When zinc diffusion along the coincidence-site-lattice interface between rhodium (111) and titanium-terminated TiN(111) (matched at 16:13 surface cells, rotated by 13.9°, TiN strained by -0.4% and -0.4%) is calculated with DFT-r2SCAN (remark: this method missed its lab check; an idealized interface), the E(substitutional Zn) − E(most stable Zn state there) is 0.00 eV.
When the gas-phase oxidative addition Rh(EtCp)(CO) + H2S → RhH(EtCp)(SH)(CO) is calculated with PBE0-D3(BJ)//ωB97X-D3(BJ) (remark: the same calculation in ωB97M-V missed its lab check on transition metals' reaction enthalpies), the H(products) − H(reactants) at 298 K is -158.8 kJ/mol.
When an O atom (in HO2; bonded to O, and to 2 In of the surface) of reacted H2O2 (split into HO2 (on In) and H (on O)) on (111)-oriented bixbyite In₂O₃ with a bare surface (coverage 0.56 per nm²) is calculated with r²SCAN ΔSCF on r²SCAN+rVV10 geometries (remark: not checked against measurements; other products may be lower), the initial-state effect on the oxygen 1s binding-energy shift with respect to O bound to H and O in gas-phase H₂O₂ is -0.37 eV.
We ran harmonic transition-state theory on r²SCAN+rVV10//rev-vdW-DF2 on the dissociation of adsorbed H₂O into adsorbed OH and H on F-precovered Rh(111) (11.9 F atoms per nm²) (1.01 nm² cell) (remark: the same calculation in rev-vdW-DF2 missed its lab check on clean surfaces' barriers; the slab's lower magnetic state isn't used) and found that its base-10 logarithm of the forward reaction rate constant in s⁻¹ at 200 °C is -13.0, its base-10 logarithm of the forward reaction rate constant in s⁻¹ at 300 °C is -8.3, its base-10 logarithm of the forward reaction rate constant in s⁻¹ at 400 °C is -5.1, its common logarithm of the rate constant of the back reaction in s⁻¹ per site, at 300 °C and unit coverages is 8.8 and its base-10 logarithm of the reaction probability per incident gas molecule at 300 °C, if not blocked by the layer is -10.8.
We ran DFT (LDA) on antipolar orthorhombic (Pbca) HfO₂ doped with 12.5 cat.% Al, charge-compensated by oxygen vacancies on 3.12% of the O sites (clamped to the polar phase's (111) plane at +2% biaxial strain, in its own lowest orientation, one quasi-random Hf28Al4O62 cell) (remark: not checked against measurements) and found that its pseudocubic short-axis length is 4.952 angstrom, its middle pseudocubic lattice parameter is 5.035 angstrom and its longest edge of the pseudocubic cell is 5.171 angstrom.
When SiH₃CH₃(ads) on TiSi₂(111) (C54 phase, Si-terminated, precovered with N(CH₃)₂ at 3.7 × 10¹⁴ cm⁻²) (1.36 nm² cell) is calculated with optB88-vdW//rev-vdW-DF2 (remark: the same calculation in rev-vdW-DF2 missed its lab check on clean surfaces), the adsorption energy (negative values indicate binding) is -0.40 eV.
When Pt2 cluster adsorbed on clean InP(110) (lowest form found, including any reaction with the surface) is calculated with HSE06+D3(BJ)//r²SCAN+rVV10 (remark: the same calculation in r2SCAN+rVV10 missed its lab check; may include a change of the surface itself; an atom lies within the surface; it reacts with the surface, and a lower structure may well be missing), the Eb/n relative to isolated gas-phase atoms (positive = bound) is 5.39 eV.
We ran PW6B95-D3(BJ)//ωB97X-D3(BJ) on the gas-phase proton-transfer reaction Si(CH₃)₄ + N₂H₄ → Si(CH₃)₃(NHNH₂) + CH₄ (remark: the same calculation in ωB97M-V missed its lab check on activation energies) and found that its H(TS) − H(separated reactants) at 298 K on the singlet (S = 0) surface is 208.4 kJ/mol.
We ran DFT-r2SCAN on a titanium-on-silicon substitution paired with an oxygen-on-carbon substitution in 4H-silicon carbide (4H polytype, charge 0, on the C site with 4 Si at 1.88 to 1.90 Å and the Si site with 4 C at 1.88 to 1.89 Å) (remark: such values missed their lab check; the ground state's spin is unsure) and found that its initial-state Si 2p core-level binding-energy shift relative to the perfect crystal, averaged over 2 atoms 2.3 Å from the defect center is 0.67 eV, its C 1s binding energy shift relative to defect-free bulk in the initial-state approximation (single atom 2.4 Å from the defect centre) is -0.36 eV, its Si 2p binding energy shift relative to defect-free bulk in the initial-state approximation (single atom 2.4 Å from the defect centre) is -0.55 eV, its initial-state C 1s core-level binding-energy shift relative to the perfect crystal, averaged over 2 atoms 2.7 Å from the defect center is -0.30 eV, its average initial-state C 1s core-level shift (CLS, binding-energy scale) from pristine bulk for 2 atoms in the shell 3.1 Å from the defect center, lower in value of the shell's 2 environments is -0.10 eV and its initial-state C 1s core-level binding energy shift relative to the pristine crystal, averaged over 2 atoms at 3.1 Å from the defect center (higher value of 2 inequivalent site types at that distance) is 0.44 eV.
When a V_N–H complex near the Si₃N₄/polar GaN interface (1.4 Å into the GaN from interface 1, the Ga face, (0001), of GaN against Si3N4) is calculated with DFT-HSE06 (remark: one site in one model; the passivant doesn't stay bonded at the defect; the defect moves or rebonds away from this site; its depth differs with its charge; this method missed its lab check), the +2/+1 CTL relative to the GaN VBM is 2.04 eV and the +1/0 CTL relative to the GaN VBM is 2.17 eV.
We ran DFT-r2SCAN on a tin-on-hafnium substitution in HfC (hafnium monocarbide) (space group Fm3̄m) and found that its Bader charge on Sn is 1.71 e, its Sn magnetic moment is 0 Bohr magnetons, its trace of the relaxation volume tensor is 2.0 Å^3 and its minimum Sn-C distance is 2.36 angstrom.
We ran r²SCAN+rVV10 on the reaction CH3* + H* → CH2* + H2(g) (elimination from an adsorbed fragment; the group's H leaves with the other site's H) at two neighbouring top atoms (In-CH3 and In-H) on H-precovered InN(0001), reaction site excepted (H on three top atoms in four, 1.30 nm² cell) (remark: not checked against measurements) and found that its forward activation energy is 2.16 eV and its reverse barrier from the adsorbed products is 0.71 eV.